Calculated properties

crystal & space group & case & functional & remark & result \\
\hline
molybdenum chloride MoCl$_{3}$ & Pm$\bar{3}$m & P = 1.5 GPa & LDA & - & 589 nm reflectivity 64.10 %; refractive index n (λ = 589 nm) 0.242; extinction coefficient at 589 nm 1.073; refractive index n (λ = 193 nm) 1.393 \\
Cs2SnI6 & Fm-3m & - & r2SCAN+D3(BJ)-ATM & - & ΔE$_{f}$ -1.32 eV/atom \\
BaSrLaTaO$_{6}$ & Cm & ε_[001] = +3%, uniaxial & sX-LDA & - & computed E$_{gap}$ 4.78 eV \\
NiOF$_{3}$ & C2/m & - & rVV10 & - & volume 12.2 Å^3/atom \\
ordered In₀.₁₂₅Ga₀.₁₂₅Al₀.₇₅As & Cm & - & optPBE-vdW & - & CBM effective mass 0.11 m_0 \\
indium gallium telluride InGaTe$_{3}$ & P6$_{1}$ & - & r2SCAN & - & CBM effective mass 0.49 m_0 \\
C$_{10}$H$_{10}$Cl$_{2}$CdN$_{6}$O$_{2}$ & P$\bar{1}$ & P = 1 GPa & HSE12s & - & computed E$_{gap}$ 3.88 eV \\
In$_{3}$GeBi & P2$_{1}$/m & - & PBEsol & without LO-TO splitting & top zone-centre optical mode 148 cm-1 \\
tetragonal CaTiO3 & I4/mcm & - & r2SCAN & doubtful & CBM effective mass 0.88 m_0 \\
PbMgSn$_{2}$SeS$_{3}$ & Cm & - & MGGAC & - & CBM effective mass 0.31 m_0 \\
GaAlBP$_{3}$ & Cm & - & HSE06 & - & bulk modulus B$_{0}$ 108 GPa \\
scandium zirconium phosphide ScZrP$_{2}$ & Fd$\bar{3}$m & - & r2SCAN & - & calculated density 4.419 g/cc; average nearest-neighbour interatomic distance 2.649 Å; unit-cell edge length a 10.60 Å \\